r²SCAN run on GaAs (F-43m) with Hf on 6.25% of the Ga sites (1.4×10²¹ cm⁻³), periodic array of neutral dopants, at the undoped r2SCAN lattice, site symmetry -43m (remark: not checked against measurements) finished: average bond length around Hf = 2.565 Å, Hf displacement from the substitutional site = 0.00 Å, net magnetisation per impurity atom = 0.91 Bohr magnetons, mean NN distance dNN of the replaced atom (undoped host) = 2.454 Å